crystal & space group & method & remark & net magnetic moment [μB/atom] \\
\hline
Er2Ni5B4 & C2/m & r2SCAN meta-GGA & 4f moments left out & 0.00 \\
Ti2MoZn & Fm-3m & r2SCAN meta-GGA & - & 0.00 \\
ScGa11Si36C36N12 & Cm & r2SCAN meta-GGA & - & 0.00 \\
W2Si & Fddd & r2SCAN meta-GGA & - & 0.00 \\